Sr8Cr7O32S(111) slab [#1], no spin | r2SCAN | specific surface energy: 0.37 J/m^2
TiCoBi [F-43m] | r2SCAN+rVV10 | bulk modulus B: 140 GPa
SnZn7Cu16Si8S32 [#8] | r2SCANh | magnetic moment: 0.00 Bohr magnetons per atom
Ni3Zr2Si [#194] | PBEsol | bulk modulus B: 181 GPa